Simulation summary

compound, space group, system, theory, DOS within ~0.2 eV of EF [states/eV per atom], mean magnitude of the group velocity on the Fermi surface [10⁵ m/s]
zirconium molybdenum carbide ZrMoC2, "R-3m, #166", at 9 GPa, DFT-PBE, 0.318, 5.057